Computed values

Formula & Space group & System & Theory & Remark & Result \\
\hline
Bi2Br3I3 & Cm & - & LDA & doubtful & hole mass (harmonic mean over directions) 0.842 m_e \\
ScIn2AlN4 & - & (010) film, about 8 Å thick (on the ordered crystal's own axes), with Sb for the outermost N & PBEsol & - & mean distance to the nearest neighbour 2.058 Å; height between the outermost atoms 9.201 Å; distance from a replaced site to the nearest atom of the rest of the film 2.764 Å \\
CsBa$_{3}$ & Fm$\bar{3}$m & - & r²SCAN & - & density of states within about 0.4 eV of the Fermi level 1.659 states/eV per atom; shear modulus (Hill average) 2.61 GPa; Young's modulus (Hill average) 6.80 GPa; Poisson's ratio (Hill average) 0.304 \\
Cs3KF4 & Pm-3m & - & rSCAN & doubtful: it includes the strain energy of another functional's geometry & energy of mixing from CsF and KF in the Fm-3m structure 42.74 meV/atom \\
MoRu & P-6m2 & (11-20) surface, 12.3 Å film & optB88-vdW & doubtful: it includes the strain energy of another functional's geometry & surface energy 2.81 J/m² \\
BeCo$_{2}$Si & Fm$\bar{3}$m & (110) facet, thickness t = 5.6 Å & MACE-MPA-0 (machine-learned potential) & - & surface energy 2.20 J/m² \\
TiTaC$_{2}$ & R$\bar{3}$m & (11$\bar{2}$0) facet, thickness t = 4.7 Å & PBE & - & density of states within about 0.2 eV of the Fermi level 0.515 states/eV per atom \\
ordered Hg$_{0.5}$Zn$_{0.5}$Se$_{0.5}$Te$_{0.5}$ & R3m & - & PET-MAD-S 1.6 (machine-learned potential) & - & formation energy -0.46 eV per atom \\
ZrTiO4 & I-4m2 & (100) surface, 5.9 Å film & HSE06 & - & electron affinity 3.59 eV \\
VPd$_{3}$Ni$_{2}$Si$_{3}$ & Amm2 & - & SCAN & doubtful: it includes the strain energy of another functional's geometry & formation energy -0.50 eV per atom \\
ordered SnS$_{0.125}$Se$_{0.625}$Te$_{0.25}$ & Pm & - & optB88-vdW & - & formation energy -0.43 eV per atom \\
Bi$_{3}$FeNi$_{2}$S$_{8}$ & R$\bar{3}$m & - & PBE & doubtful & density 5.788 g/cm³; mean distance to the nearest neighbour 2.373 Å; lattice constant a 7.433 Å; lattice constant c 19.01 Å; mean distance from Fe to its 4 nearest neighbours 2.496 Å; mean distance from Ni to its 4 nearest neighbours 2.246 Å \\